DFT results

compound, system, functional, remark, result
Langmuir–Hinshelwood step H2* + O* → OH* + H* on the (110) surface of Mo precovered with 8.0 O per nm², 1.12 nm² of surface per periodic cell, r2SCAN+rVV10//rev-vdW-DF2, "the same calculation in rev-vdW-DF2 missed its lab check on clean surfaces' barriers; the layer rearranges into a higher form than its reference, and a lower one may exist", E_act vs. separately adsorbed reactants 0.77 eV; reverse activation energy relative to the separately adsorbed products 1.11 eV
reaction Mo(N(CH3)2)(NH2)* + H* → Mo(NH2)* + HN(CH3)2* on Mo/N-terminated β-Mo2N(001), -, rev-vdW-DF2, "this method missed its lab check; the saddle is only one stage's, and another may be higher; DFT didn't follow the whole path", E_act vs. separately adsorbed reactants 1.63 eV
step in which adsorbed CHCHCHCHCH and adsorbed O react to give adsorbed CHCHCHCHC and adsorbed OH on Ru(10-11), -, optB88-vdW//rev-vdW-DF2, the same calculation in rev-vdW-DF2 missed its lab check, E_act vs. separately adsorbed reactants 1.23 eV
the reaction Ni(Cp)* + O* → Ni* + cyclo[CH(O)CHCHCHCH]* on Ni(111), -, rev-vdW-DF2, "this method missed its lab check; the path may rise further; only an estimate, as no saddle converged", E_act vs. separately adsorbed reactants 1.51 eV